Computed values

According to HISS, a Si dangling bond (backed by three Si, a model of the Pb1 centre) near the interface of SiO2 on Si(001) (model 3) (1.1 Å into the Si from interface 1, Fermi level at the VBM of Si, against H2 molecules) (remark: one site in one model; not checked against measurements) has an E_form(q = +1) with respect to the H-passivated site of 0.90 eV, an E_form(q = 0) with respect to the H-passivated site of 1.12 eV and an E_form(q = -1) with respect to the H-passivated site of 2.53 eV.